Computed values

[r2SCAN meta-GGA] ordered Sc0.5Ga0.5N (space group No. 166), (10-10) face, d_slab = 5.4 Å: conduction band minimum below the vacuum level = 2.47 eV
[BEEF-vdW] Cd4ZnS4Te (space group No. 119), (100) face, d_slab = 8.3 Å: E_vac − E_VBM = 5.39 eV
[MACE-MPA-0 (machine-learned potential)] YSc2Pd4In (space group No. 166), (10-10) face, d_slab = 5.4 Å: surface formation energy = 1.05 J m-2
[r2SCAN meta-GGA] LaPdSi (space group P63/mmc), (11-20) surface, 8.4 Å film: E_vac − EF = 3.75 eV
[PET-OMat-S (machine-learned potential)] Zr3IrRhNiAl3 (space group No. 143), neutral Zr-on-Al antisite, 27-atom cell, chemical potentials of the pure elements: defect formation energy = 1.25 eV
[AM05] CaY6Se8 (space group No. 225), neutral Se vacancy (6-fold site), 60-atom cell, chemical potentials of the pure elements (remark: doubtful: it includes the strain energy of another functional's geometry): defect formation energy = 3.78 eV
[DFT-LDA] MgZnBi, 2D sheet: E_vac − EF = 4.14 eV
[HSE06 hybrid DFT] YScInN3 (space group No. 5), Cd incorporated on the In sublattice (site 1 of 2), sublattice concentration 1/6: calculated max. energy gap near EF = 2.564 eV, calculated energy of the lowest unoccupied state relative to the highest occupied state = 0.000 eV
[DFT-LDA] CaPtSiGe2 (space group No. 107): electronic density of states near the Fermi level (within about 0.4 eV) = 0.326 states/eV per atom
[DFT (PBEsol)] Sc2NO (space group No. 166), W incorporated on the Sc sublattice, sublattice concentration 1/26: energy of substitution = 4.34 eV
[DFT (PBEsol)] Ca3Au2Zn2Sb4 (space group No. 164), Ba incorporated on the Ca sublattice (12-fold site), sublattice concentration 1/9: electronic density of states near the Fermi level (within about 0.4 eV) = 0.149 states/eV per atom
[PBEsol+D3(BJ)] BiSb2As5Te6 (space group No. 6): calculated VBM–CBM gap = 0.00 eV
[HISS] TbB6 (space group No. 221) (remark: doubtful: the cells may be in different spin or electronic states, so their differences needn't come from the stated change): electronic density of states near the Fermi level (within about 0.4 eV) = 0.576 states/eV per atom, electron spin polarization in an energy window around EF = -84.46 %, maximum atom-resolved spin moment = 5.790 μ_B
[HSE06 hybrid DFT] ZrTi3Fe2As3 (space group Amm2): electronic density of states near the Fermi level (within about 0.4 eV) = 0.371 states/eV per atom, electron spin polarization in an energy window around EF = -14.42 %, maximum atom-resolved spin moment = 2.831 μ_B
[r2SCAN meta-GGA] ZnMoF6 (space group No. 148), (11-20) face, d_slab = 13.0 Å: maximum atom-resolved spin moment = 1.282 μ_B
[DFT (PBEsol)] KSr2RuO5 (space group No. 71), (010) face, d_slab = 9.1 Å (remark: not the ground state; doubtful): E_vac − EF = 4.09 eV